DFT results

optB88-vdW on rev-vdW-DF2 geometries run on pristine Co(0001), ordered monolayer of the phosphonic acid C8H19O3P (R-PO(OH)2 → RPO3* + H2, R = octyl), 4.76 molecules per nm², 1 per cell (remark: not checked against measurements; uncertain by about 0.2 μB) finished: FM slab spin moment difference, coated minus uncoated = 0.6 μB per molecule